First-principles data

Crystal  Theory  Remark  one-step enthalpic barrier at 298 K [kJ/mol]
gas-phase reaction BiH2(NHMe) → BiH3 + HN=CH2  r2SCAN-D4//PBE0-D3(BJ)  not checked against measurements  268.3